Computed values

WNbGeSi₃ [Pm], neutral Vac_W (next to 4 Ge and 6 Si), relative to the pure elements, supercell of 24 atoms
functional: r2SCAN+SOC
remark: doubtful: it includes the strain energy of another functional's geometry
energy of formation: 3.67 eV

C15 Bi₂Cs, Sn_Bi, substitution level 1/16
functional: GGA-PBE
remark: doubtful: the k-mesh, or the interpolation on it, may be too coarse
energy of substitution: 0.50 eV

W₄S₃Se₃Te₂ [P3m1], Cl_Te (site 1 of 2), substitution level 1/6
functional: rev-vdW-DF2
remark: doubtful
total spin magnetic moment of the cell: 0.182 μ_B
largest atomic spin magnetic moment: 0.030 μ_B

Cd2SeS [Pmn21], (100) surface, 4.3 Å film
functional: r²SCAN
electron affinity (EA): 3.71 eV

Cu₂Pd₅ [C2/m], (100) facet, thickness t = 10.9 Å
functional: LDA
electron work function: 5.24 eV

Cr2Cl3Br3 [R3], sheet, 1 layer
functional: MS2
net spin moment: 0.75 μ_B/atom

ZnCd [P6̄m2]
functional: GGA-PBEsol
electronic DOS in a window of about ±0.2 eV centered on the Fermi energy: 0.315 states/eV per atom
Fermi-surface average of v_F: 11.97 10⁵ m/s

CdMnS2 [R3m], neutral Cd vacancy, 28-atom cell
functional: GGA-PBE
calculated max. energy gap near E_F: 0.494 eV
calculated gap between the highest occupied and lowest unoccupied levels: 0.000 eV
observed: undoped Mn0.5Cd0.5S (alloy): optical gap 2.24 eV (powder, direct-gap plot, (αhν)^2, diffuse reflectance Tauc plot)

CSi₂ [C2/m], As_Si (next to 1 C), with 12.5% arsenic
functional: GGA-PBE
electronic DOS in a window of about ±0.4 eV centered on the Fermi energy: 0.218 states/eV per atom

infinite-layer CuCaO₂, neutral Ca_Cu, supercell of 32 atoms
functional: GGA-PBEsol
electronic DOS in a window of about ±0.4 eV centered on the Fermi energy: 0.156 states/eV per atom

ZrOS [P213], N substituting for O, 25% N
functional: mBJ
calculated max. energy gap near E_F: 2.882 eV
calculated gap between the highest occupied and lowest unoccupied levels: 0.000 eV

InAlGa₂O₆ [R3]
functional: r²SCAN
remark: doubtful: it includes the strain energy of another functional's geometry
ΔH_mix relative to GaAlO₃ (R3̄) and GaInO₃ (R3̄): 29.89 meV atom⁻¹

Ru₂LuSi₂ [I4/mmm], (100) facet, thickness t = 8.3 Å
functional: PET-OMAD-S (machine-learned potential)
surface energy per unit area: 2.32 J m⁻²

CdI2-type hafnium(IV) selenide, freestanding sheet, 2 layers thick
functional: PBE+D3(BJ)
cleavage energy E_cl: 0.46 J m⁻²

GaIn₂As₂Sb [P3m1], Hg_Ga, substitution level 1/4
functional: r2SCAN+D4
electronic DOS in a window of about ±0.4 eV centered on the Fermi energy: 0.135 states/eV per atom

Al₄GaInN₆ [P3m1], neutral Vac_N (site 6 of 6), supercell of 36 atoms
functional: GGA-PBE
calculated max. energy gap near E_F: 1.170 eV
calculated gap between the highest occupied and lowest unoccupied levels: 0.000 eV